Calculated properties

hybrid DFT (HSE06) run on LaTlTe2 (space group R-3m, No. 166) finished: theoretical band gap = 1.33 eV
DFT (r2SCAN) run on TaCaN2 (space group R-3m, No. 166) finished: least plasma energy over polarisations = 3.94 eV, share of sunlight that a flat surface absorbs = 50 %, transmittance of daylight through a film 200 nm thick = 1 %, ratio of the second-greatest to the greatest of the three principal plasma energies = 1
r2SCAN+rVV10 run on CsPd5TlTe2 (space group P4/mmm) finished: density = 9.00 g/cm³, energy above competing phases = 143 meV/atom, cohesive energy = 3.76 eV/atom, states at Fermi level = 0.60 per eV per atom
DFT (r2SCAN) run on Nb5B8Cl2 (space group R-3m, No. 166) finished: theoretical band gap = 0.00 eV
DFT (r2SCAN) run on D022 Pd3Ta (space group I4/mmm, No. 139) finished: width of the hyperbolic range of photon energy = 0.00 eV, chroma C* = 3, lightness L* = 78, redness a* = 2, yellowness b* = -2, least plasma energy over polarisations = 4.05 eV
r2SCAN+rVV10 run on HfOS (space group P213, No. 198) finished: net magnetic moment = 0.00 μB per atom
DFT (PBEsol) run on Al2Pt2Mg (space group P-3m1, No. 164), wavelength: 633, thickness: 10 finished: least plasma energy over polarisations = 5.98 eV, reflectance at 633 nm = 50 %, plasmonic quality −ε1/ε2 at 633 nm = 0.34, lightness L* = 70, redness a* = 9, yellowness b* = -10
DFT (r2SCAN) run on RhScP (space group P63/mmc, No. 194) finished: volume = 16.6 Å³ per atom